InGaZnO4 in a low-density amorphous state at 5.24 g/cm³, Zn atom (with a share of the trapped electrons; neighbours O at 1.97, 2.09 and 2.11 Å; nearest metal Ga at 2.49 Å; 1.76 Å from the defect) at an O vacancy (charge 0; the missing O was bonded to 1 In, 1 Ga and 1 Zn; nearest metals Ga at 1.4 Å, Zn at 1.8 Å, In at 2.2 Å, Zn at 3.0 Å and In at 3.5 Å) by LAK on r2SCAN geometries (remark: such values missed their lab check; a learned potential made the glass) -> C_Q(⁶⁷Zn) 27.3 MHz, quadrupole asymmetry parameter η 0.72
CH2CCH/W(110) by rev-vdW-DF2 -> nearest surface W distance from adsorbate C 2.13 Å, maximum C–H bond distance in the adsorbate 1.10 Å, longest C–C bond in the adsorbed species 1.45 Å
zinc-blende InP [F-43m], vacancy of In, charge 0, spin 1/2, about Cs symmetry, nucleus: P with 4 In at 2.54 to 2.60 Å, 2.6 Å from the atom with the most spin, mean of 2 alike by PBEsol on HSE06 geometries (remark: a lower, rearranged state exists; the state is in doubt) -> net spin within the atom's Voronoi cell 0.057 electrons
zinc-blende SiGe [F-43m], Zn on Si's site, an ordered alloy, in its lowest form at each charge by HSE06 (remark: not checked against measurements) -> algebraically smallest eigenvalue of Pij, the elastic dipole tensor, in the 0 charge state (positive if the crystal expands) -0.4 eV, intermediate eigenvalue of the elastic dipole tensor in charge state 0 (positive for lattice expansion) -0.4 eV, largest principal value of the elastic dipole tensor in charge state 0 (positive for lattice expansion) 7.4 eV